HSE06 run on GaAl7N8 (Cm, no. 8), B atom occupying an Al lattice site, chemically ordered alloy, 4b site, 4 N neighbors, mean bond length 1.89 Å finished: r_min(B–N), charge state q = +2 = 1.58 Å, boron displacement from the lattice site in the +2 charge state = 0.19 Å, r_min(B–N), charge state q = 0 = 1.65 Å, boron displacement from the lattice site in the 0 charge state = 0.03 Å
DD-RSH-CAM run on w-indium(III) nitride, B atom occupying an In lattice site (remark: this charge state isn't settled) finished: r_min(B–N), charge state q = +4 = 1.46 Å, boron displacement from the lattice site in the +4 charge state = 0.70 Å, r_min(B–N), charge state q = +3 = 1.44 Å, boron displacement from the lattice site in the +3 charge state = 0.81 Å, r_min(B–N), charge state q = +1 = 1.53 Å, boron displacement from the lattice site in the +1 charge state = 0.62 Å
r2SCAN run on Ta3N5 (Cmcm), B on N's site, on the 4c site with 4 Ta neighbours at a mean 2.14 Å finished: r_min(B–N), charge state q = 0 = 1.44 Å, boron displacement from the lattice site in the 0 charge state = 2.19 Å, r_min(B–Ta), charge state q = -2 = 2.08 Å, boron displacement from the lattice site in the -2 charge state = 0.05 Å
DD-RSH-CAM run on ScAl7N8 (Cm, no. 8), B atom occupying a N lattice site, ordered alloy, Wyckoff position 2a, coordinated by 4 Al at an average distance of 1.94 Å finished: r_min(B–N), charge state q = +4 = 1.47 Å, boron displacement from the lattice site in the +4 charge state = 1.89 Å, r_min(B–Al), charge state q = +1 = 2.20 Å, boron displacement from the lattice site in the +1 charge state = 0.03 Å, r_min(B–Al), charge state q = 0 = 2.12 Å, boron displacement from the lattice site in the 0 charge state = 0.03 Å